| Crystal | Case | Functional | Remark | Result |
|---|---|---|---|---|
| amorphous In-Ga-Zn oxide (In:Ga:Zn = 4:2:3) | O atom (bonded to 1 In and 1 Ga; to 2 In and 1 Ga without the defect; 3.20 Å from the defect) at an O vacancy (charge 0; the missing O was bonded to 1 In and 2 Ga; nearest metals Ga at 1.5 Å, In at 1.7 Å, Ga at 2.9 Å, In at 3.0 Å and Zn at 3.2 Å) | LAK on r2SCAN geometries | such values missed their lab check; a learned potential made the glass | C_Q (e²qQ/h) of ¹⁷O 4.86 MHz |
| amorphous In-Ga-Zn oxide (In:Ga:Zn = 3:1:2) | O atom (bonded to 2 Ga and 2 Zn at 1.87 to 2.14 Å), defect-free, quenched sample 5 | LAK on r2SCAN geometries | such values missed their lab check; a learned potential made the glass | C_Q (e²qQ/h) of ¹⁷O 3.33 MHz |
| reduced-density amorphous InGaZnO4 (ρ = 5.53 g cm⁻³) | O atom (bonded to 4 In; 3.56 Å from the defect) at interstitial H (charge -1; as a hydroxyl; nearest metals Zn at 2.4 Å, Ga at 2.4 Å, Ga at 2.5 Å, Ga at 2.6 Å and In at 2.7 Å) | LAK on r2SCAN geometries | such values missed their lab check; a learned potential made the glass; metals trap two of the electrons, and in HSE06 such forms are almost never as stable as charge +1; includes a lasting rearrangement of the glass | C_Q (e²qQ/h) of ¹⁷O -1.36 MHz |
| amorphous In-Ga-Zn oxide (In:Ga:Zn = 4:1:1) | O atom (bonded to 3 In; 2.99 Å from the defect) at an O vacancy (charge 0; the missing O was bonded to 3 In and 1 Zn; nearest metals In at 1.9 Å, In at 2.0 Å, In at 2.4 Å, Zn at 2.7 Å and Ga at 3.6 Å) | LAK on r2SCAN geometries | such values missed their lab check; a learned potential made the glass; it may ionize in a larger cell | C_Q (e²qQ/h) of ¹⁷O 3.86 MHz |
| a-In–Ga–Zn–O with cation ratio In:Ga:Zn = 2:2:1 | O atom (bonded to 1 In and 2 Ga; 3.80 Å from the defect) at interstitial H (charge -1; as a hydroxyl; nearest metals Ga at 2.3 Å, In at 2.7 Å, Ga at 2.9 Å, In at 2.9 Å and Ga at 2.9 Å) | LAK on r2SCAN geometries | such values missed their lab check; a learned potential made the glass; metals trap two of the electrons, and in HSE06 such forms are almost never as stable as charge +1 | C_Q (e²qQ/h) of ¹⁷O 4.83 MHz |
| amorphous InZnO_x (In/Zn = 1/5) | O atom (bonded to 4 Zn; 3.32 Å from the defect) at interstitial H (charge +1; as a hydroxyl; nearest metals Zn at 2.4 Å, In at 2.8 Å, Zn at 2.8 Å, Zn at 2.8 Å and In at 2.9 Å) | r2SCAN | such values missed their lab check; a learned potential made the glass; includes a lasting rearrangement of the glass | C_Q (e²qQ/h) of ¹⁷O 1.55 MHz; η_Q 0.70 |
| amorphous InZnO_x (In/Zn = 1/1) | O atom (bonded to 1 In and 3 Zn at 1.95 to 2.11 Å), pristine, quenched model 4 | LAK on r2SCAN geometries | such values missed their lab check; a learned potential made the glass | C_Q (e²qQ/h) of ¹⁷O -2.41 MHz |
| amorphous InGaO_x (In/Ga = 3/1) | O atom (bonded to 2 In and 1 Ga; 3.76 Å from the defect) at an O vacancy (charge +2; the missing O was bonded to 3 In; nearest metals In at 2.3 Å, In at 2.5 Å, In at 2.6 Å, In at 2.6 Å and Ga at 3.5 Å) | HSE06 on r2SCAN geometries | such values missed their lab check; a learned potential made the glass | C_Q (e²qQ/h) of ¹⁷O -3.83 MHz |